Simulation summary

Task: estimate the r2SCAN+rVV10 result for CoCr2SnO6 [No. 146].
Answer: cell volume per atom 10 Å3/atom

Q: What does HSE06 hybrid DFT give for NaAlAsH [No. 186] (P = 3 GPa)?
A: The cell volume per atom is 17 Å3/atom.